formula & symmetry & case & theory & result \\
\hline
Cs2CaMgF6 & Pm-3m & - & r²SCAN+rVV10 & volume 16 A^3/atom \\
Ni$_2$Sn$_5$ & I4/mmm & - & DFT (LDA) & crystallographic density D$_x$ 8.24 g/cm^3; formation energy with respect to competing phases 12 meV atom⁻¹; electronic density of states at the Fermi level N(E$_F$) 0.44 per eV per atom \\
YAuO$_2$ & P6$_3$/mmc & - & DFT-r2SCAN & formation energy with respect to competing phases 59 meV atom⁻¹ \\
Cd4TeSe3 & Pmm2 & (010) surface & r²SCAN+rVV10 & surface formation energy 0.4 J m⁻² \\
Ta18N29 & Cm & no spin & DFT-r2SCAN & volume 13 A^3/atom \\
Nb$_6$Ni$_8$Sn$_9$ & F-43m & - & DFT-r2SCAN & compression modulus 136 GPa \\
Zr3GeO7 & C2/c & - & DFT-HSE06 & calculated minimum direct band gap 3.39 eV; calculated E$_g$ (with SOC) 3.39 eV \\
Ba$_{40}$RuBi$_{16}$O$_{15}$(211) surface & I4mm & - & r²SCAN+rVV10 & surface formation energy 0.5 J m⁻² \\